First-principles data

* ceria (CeO2), copper substituting for cerium: DD-RSH-CAM (remark: this charge state isn't settled) r$_{min}$(Cu–O), charge state q = -2 1.96 angstrom, Cu displacement from the ideal lattice site, charge state -2 1.01 angstrom, r$_{min}$(Cu–O), charge state q = -3 2.21 angstrom, Cu displacement from the ideal lattice site, charge state -3 0.69 angstrom
* HfSiO$_{4}$ in #141, $\mathrm{Cu_{i}}$ defect: HSE06 r$_{min}$(Cu–O), charge state q = +2 1.85 angstrom, r$_{min}$(Cu–O), charge state q = +1 1.94 angstrom, r$_{min}$(Cu–O), charge state q = -1 2.07 angstrom
* trigonal LiNbO$_{3}$, $\mathrm{Cu_{Nb}}$ defect: DD-RSH-CAM r$_{min}$(Cu–O), charge state q = 0 1.95 angstrom, Cu displacement from the ideal lattice site, charge state 0 0.52 angstrom, r$_{min}$(Cu–O), charge state q = -3 1.98 angstrom, Cu displacement from the ideal lattice site, charge state -3 0.07 angstrom, r$_{min}$(Cu–O), charge state q = -4 2.07 angstrom, Cu displacement from the ideal lattice site, charge state -4 0.17 angstrom